DFT results

| Crystal | Symmetry | Method | Remark | ΔE_mix vs. I-4 CdGa2S4 and I-4 CdAl2S4 [meV atom⁻¹] |
|---|---|---|---|---|
| CdAlGaS4 | C2, monoclinic | WC | doubtful: it includes the strain energy of another functional's geometry | 0.543 |